Computed values

| Formula | Space group | System | Method | Surface energy [J/m2] |
|---|---|---|---|---|
| Nd-Pt compound Nd₃Pt₂ | R3̄, No. 148 | (0001) surface plane | r2SCAN+rVV10 | 1.15 |
| lautite (CuAsS) | - | (011) surface plane | PBEsol | 0.48 |
| calcium zinc silicide CaZn₂Si₂ | I4/mmm, No. 139 | (103) surface plane | r2SCAN+rVV10 | 0.88 |
| niobium molybdenum tin silicide Nb₄MoSn₂Si | I4/mcm, No. 140 | (321) surface plane | r2SCAN | 1.89 |
| Fe-Ni compound Fe₃Ni₄ | I4/mmm, No. 139 | (001) surface plane | r2SCAN | 2.38 |
| Hf₃SiN(131) slab | Cmcm, No. 63 | - | r2SCAN | 2.13 |
| cobalt palladium silicide CoPd₃Si₈ | Pm3̄m, No. 221 | (111) surface plane, spin polarisation off | PBEsol | 1.14 |
| Gd-Mg-Au compound GdMgAu | P6̄2m, No. 189 | (0001) surface plane | r2SCAN | 1.07 |
| Zr2Ge | I4/mcm | (321) surface | r2SCAN | 2.10 |
| AlSbO₃(011̄5) slab | R3m, No. 160 | - | LDA | 1.13 |
| Co-Be compound Co₂Be | I4/mmm, No. 139 | (101) surface plane | r2SCAN | 2.72 |
| scheelite-type BiLiF₄(213) slab | - | - | r2SCAN+rVV10 | 0.58 |